First-principles data

We ran r2SCAN molecular dynamics on the recoil ejection of N from the surface of bare cubic TaN(100) (kick 50° from the outward normal at a random open azimuth to the N atom, which has 5 N-Ta bonds to the surface and is outermost, 0.77 nm² cell at 0 K, one trajectory after a recoil of 11.22 eV) and found that its magnetization integrated over the atomic spheres of the N at 74.46 fs is 1.81 μ_B.